DFT results

Calculations on the (110) surface plane of TiTaOs2 (#225) with r2SCAN+rVV10 yield a surface energy γ of 2.76 J/m^2. Calculations on Cu8MgMn7O16 (#2) with r2SCAN+U yield a compression modulus of 132 GPa. Calculations on the (001) surface plane of HgSn3SbP (#11) with r2SCAN+rVV10 yield a surface energy γ of 0.37 J/m^2. Calculations on HfCu3 (#221) with r2SCAN yield a net magnetization of 0.00 μB/atom. Calculations on the (011) surface plane of Gd11Al20SbO48 (#22) with r2SCAN yield a surface energy γ of 1.52 J/m^2. Calculations on RhSnS (Pbca) with r2SCAN yield an average volume per atom of 18.6 Å3/atom. Calculations on K2ThO3 (#15) with HSE06 yield a calculated band gap Eg of 5.39 eV. With r2SCAN+U, we obtain for GdCuO2 (#166) a formation energy from the elements of -2.58 eV/atom. Calculations on BaPt2In2 (#139) with r2SCAN+rVV10 yield a formation energy from the elements of -0.77 eV/atom. Calculations on the (100) surface plane of Ti3NbIn2 (#65) with r2SCAN (remark: on (100), with the saddle 0.57 eV below the gas) yield a dissociative adsorption barrier of gas-phase NH3 (r2SCAN) of 0.00 eV. Calculations on the (114) surface plane of BaZnBi2 (#139) with PBEsol yield a WF of 3.51 eV. Calculations on Ca2GeO4 (Pnma) (start: r²SCAN) with GW (G0W0@r2SCAN) yield a calculated band gap Eg of 6.49 eV.